{"formula": "ScSb3O6", "sg": "P2_1, no. 4", "case": "(001)-oriented surface", "xc": "r2SCAN+rVV10", "ionization energy [eV]": 6.18}
{"formula": "ZnAl2SiN4", "sg": "P2_1, no. 4", "case": "(101)-oriented surface", "xc": "DFT-r2SCAN", "ionization energy [eV]": 5.32}
{"formula": "O3-NaScO2", "sg": "R-3m, no. 166", "case": "(10-14)-oriented surface", "xc": "DFT-r2SCAN", "ionization energy [eV]": 5.00}
{"formula": "BeCdSi2P4", "sg": "I-4", "case": "(100) surface", "xc": "DFT-r2SCAN", "ionization energy [eV]": 5.27}
{"formula": "aluminum phosphide AlP", "sg": "P6_3mc, no. 186", "case": "(11-20)-oriented surface", "xc": "r2SCAN+rVV10", "ionization energy [eV]": 6.03}
{"formula": "zinc gallium telluride ZnGa2Te4", "sg": "I-42m, no. 121", "case": "(103)-oriented surface", "xc": "DFT-r2SCAN", "ionization energy [eV]": 5.63}
{"formula": "Aurivillius-phase Bi2W2O9", "sg": "Pbcn, no. 60", "case": "(310)-oriented surface", "xc": "DFT-r2SCAN", "ionization energy [eV]": 7.32}
{"formula": "PbYBiZrO6", "sg": "P4bm", "case": "(100) surface", "xc": "r2SCAN+rVV10", "ionization energy [eV]": 5.94}
{"formula": "Cs2HgSiTe4", "sg": "I-42m", "case": "(110) surface", "xc": "r2SCAN+rVV10", "ionization energy [eV]": 3.16}
{"formula": "Cs2LuGaO4", "sg": "Cc", "case": "(010) surface", "xc": "DFT-r2SCAN", "ionization energy [eV]": 3.50}
{"formula": "AlSiS3", "sg": "R-3, no. 148", "case": "(0001)-oriented surface", "xc": "r2SCAN+rVV10", "ionization energy [eV]": 6.28}
{"formula": "Ca-Ti-Pd-Bi compound CaTiPd2Bi2", "sg": "I-42d, no. 122", "case": "(001)-oriented surface", "xc": "DFT-r2SCAN", "ionization energy [eV]": 3.96}
{"formula": "BaMgO2", "sg": "P3121", "case": "(10-10) surface", "xc": "DFT-r2SCAN", "ionization energy [eV]": 3.29}
{"formula": "VSi2N4", "sg": "P63/mmc", "case": "(0001) surface", "xc": "r2SCAN+rVV10", "ionization energy [eV]": 5.65}
{"formula": "TlGeTe2", "sg": "P2_1/c, no. 14", "case": "(110)-oriented surface", "xc": "DFT-r2SCAN", "ionization energy [eV]": 4.54}
{"formula": "Li2Sr5Ca10Si4S18", "sg": "R-3m", "case": "(0001) surface", "xc": "r2SCAN+rVV10", "ionization energy [eV]": 3.89}
{"formula": "AlTeI", "sg": "Pbca", "case": "(001) surface", "xc": "DFT-r2SCAN", "ionization energy [eV]": 6.50}
{"formula": "NaSnN", "sg": "P63mc", "case": "(10-10) surface", "xc": "r2SCAN+rVV10", "ionization energy [eV]": 3.08}
{"formula": "beryllium telluride BeTe", "sg": "P6_3mc, no. 186", "case": "(11-20)-oriented surface", "xc": "r2SCAN+rVV10", "ionization energy [eV]": 5.59}
{"formula": "KSbO2", "sg": "C2/c, no. 15", "case": "(010)-oriented surface", "xc": "r2SCAN+rVV10", "ionization energy [eV]": 4.06}
{"formula": "Zn4SbTe2I", "sg": "I-42m", "case": "(101) surface", "xc": "DFT-r2SCAN", "ionization energy [eV]": 5.47}
{"formula": "CdAl4As4S", "sg": "R3m, no. 160", "case": "(11-20)-oriented surface", "xc": "DFT-r2SCAN", "ionization energy [eV]": 5.68}
{"formula": "CeV4O12", "sg": "I41/acd", "case": "(101) surface", "xc": "DFT-r2SCAN", "ionization energy [eV]": 8.14}
{"formula": "Tl2SrSb4Si4O20", "sg": "Pc", "case": "(010) surface", "xc": "r2SCAN+rVV10", "ionization energy [eV]": 7.32}